DFT results

rev-vdW-DF2 gives TaW2N3 (space group No. 155) (under +2% of biaxial strain in the (0001) plane) a mean density of states in a window of roughly ±0.4 eV centred on EF of 0.469 states/eV per atom.

SCAN predicts that a neutral native selenium interstitial in CdSnSeTe (space group No. 160) (28-atom cell, from the pure elements) (remark: doubtful: it includes the strain energy of another functional's geometry) has a formation energy of 0.45 eV.

PET-MAD-S 1.6 (machine-learned potential) predicts that Ta2NbC3 (space group No. 164) has a bulk modulus B0 of 240 GPa.

LDA gives ScHO2 (space group No. 36) a calculated energy band gap of 4.33 eV.

PBE0@PBE predicts that a (110) film of AlAs (about 10 Å thick) has a VBM depth below vacuum of 6.10 eV.

PET-OMat-S (machine-learned potential) predicts that a tellurium dopant on an antimony site (site 1 of 3) in ordered InAs0.5Sb0.5 (space group No. 156) (1 in 9) has a substitution energy E_sub of -0.48 eV.

PBE gives ordered AlAs0.75P0.25 (space group No. 6) an a-axis lattice constant of 4.009 Å, a cell parameter along the b axis of 8.027 Å, a unit-cell parameter c of 5.667 Å, a ρ_calc of 3.311 g/cc, a mean NN distance of 2.436 Å and an average distance from P to its 4 nearest neighbors of 2.406 Å.

PBEsol predicts that the (010) face of M'-lutetium tantalate (5.4 Å film) has an EA of 3.17 eV.

PBEsol predicts that the (0001) face of AuAg3 (space group No. 194) (9.4 Å film) (remark: doubtful) has a mean density of states in a window of roughly ±0.2 eV centred on EF of 0.218 states/eV per atom.

PBE+D3(BJ) gives In2AlGaTe4 (space group P3m1) a formation enthalpy of -0.27 eV atom⁻¹.

PBE gives the (100) surface of Cd3Se2S (space group Imm2) (4.3 Å film) a VBM depth below vacuum of 5.83 eV.

PBEsol predicts that a neutral vacant oxygen site (next to 3 Al) in ordered InGa0.5Al0.5O3 (space group No. 187) (30-atom cell) has an average outward breathing displacement of the defect's nearest neighbours of 0.024 Å and a largest displacement of a host atom of 0.036 Å.

HSE06 predicts that the (100) face of SnSi2Ge3 (space group No. 119) (8.1 Å film, hydrogen-capped) has a calculated energy band gap of 1.54 eV.

PBE predicts that the (11-20) surface of PbFCl (space group P63/mmc) (8.5 Å film) has a VBM depth below vacuum of 6.84 eV.

LDA predicts that ilmenite-type LiAsO3 (space group R-3) has a calculated width of the largest electronic gap close to EF of 3.864 eV and a calculated highest occupied to lowest unoccupied eigenvalue gap of 3.864 eV.

PBE+D3(BJ) predicts that an atomically thin sheet of 1T-vanadium ditelluride (2 layers) has an energy of cleavage of 0.66 J m-2.

PET-OMat-S (machine-learned potential) predicts that the (100) face of ordered Hf0.25Zr0.25Ti0.5O2 (space group No. 119) (10.2 Å film) has a surface energy σ of 0.66 J m-2.

PBEsol gives the (101) face of CoNiSi4 (space group No. 123) (12.3 Å film) a surface energy σ of 1.56 J m-2.

PET-OMAD-S (machine-learned potential) predicts that aluminum antimonide (AlSb) (space group No. 216) has a Hill shear modulus of 29.35 GPa, an aggregate Young's modulus Y (VRH) of 73.01 GPa, an elastic constant C11 of 74.40 GPa, an elastic constant C12 of 34.00 GPa, an elastic constant C44 of 37.71 GPa and a Poisson's ratio from the Hill-averaged bulk and shear moduli of 0.244. Experimentally, it has a shear modulus of 31.1 GPa (zincblende, isotropic polycrystal average), a Young's modulus of 83 GPa (polycrystal, 298 K), a C11 of 89.4 GPa (300 K), a C12 of 43.41 GPa (single crystal, 298 K), a C44 of 41.6 GPa (cubic ZnS structure) and a Poisson's ratio of 0.33 (zincblende).

r2SCAN gives a neutral vacant tin site in ilmenite cadmium metastannate (space group No. 148) (30-atom cell) a M_tot per cell of 4 μB and a largest local magnetic moment (spin contribution) of 0.518 μB.

PET-OMat-S+D3(BJ) (machine-learned potential) predicts that ordered Al0.75Ga0.25Te0.25Se0.375S0.375 (space group No. 156) has a cell volume per atom of 24.6 Å³ per atom.

LDA gives a neutral Ag-on-Au antisite in AuAgTe4 (space group P2/c) (24-atom cell, from the pure elements) (remark: doubtful: it includes the strain energy of another functional's geometry) a formation energy of 0.04 eV.

PBE predicts that a neutral Ga vacancy in AlGaN2 (space group P-4m2) (32-atom cell, from the pure elements) (remark: doubtful: it includes the strain energy of another functional's geometry) has a formation energy of 6.53 eV.

PBEsol predicts that HfZrSi2 (space group Pmn21) has a formation enthalpy of -0.96 eV atom⁻¹.